Li2SeS in P63mc was studied in PET-OMat-S (machine-learned potential), where its shear modulus (Hill average) equals 15.93 GPa, its Young's modulus (Hill average) equals 41.33 GPa, its highest zone-centre vibration of the computed cell equals 338.7 cm⁻¹, its energy of mixing from LiS and LiSe in the P63/mmc structure equals 13.89 meV/atom, its Poisson's ratio (Hill average) equals 0.297 and its longitudinal speed of sound in a polycrystal equals 4.371 km/s.
Within HSE06, a sheet of MgTiO3 is found to have an electron affinity of 1.14 eV.
Sb-site Ge (GeSb) (site 3 of 5) in gallium aluminum antimonide Ga4AlSb5 in Cm (1 of 15 replaced) was studied in r²SCAN (remark: doubtful: it includes the strain energy of another functional's geometry), where its substitution energy equals 0.59 eV.
Within PBEsol, Sc-site Cd (CdSc) (site 1 of 2) in scandium tantalum niobium oxide Sc2TaNbO8 in P2 (1 of 4 replaced) is found to have a lattice constant a of 4.842 Å, a lattice constant b of 5.728 Å, a lattice constant c of 5.130 Å, a mean distance from the doped site to its 6 nearest neighbours of 2.234 Å and a change in volume per atom of 2.453 %.
A neutral Hf vacancy (VHf) in hafnium zirconium oxide HfZr3O8 in P-4m2 (48-site supercell) was studied in PBE, where its mean outward shift of the defect site's first shell of neighbours equals 0.117 Å and its largest shift of a host atom equals 0.200 Å.
the bismuth niobium telluride BiNbTe4 in Pmn2_1 was studied in PBEsol, where its energy of formation equals -0.20 eV/atom.
Within PBEsol, Ni-site Mg (MgNi) (next to 3 As and 3 Se) in Ni4As3Se5 in R3 (1 of 8 replaced) is found to have a substitution energy of 0.18 eV.
Within MACE-MPA-0 (machine-learned potential), VW2Si3Ge3 in Cm is found to have an energy of formation of -0.20 eV/atom.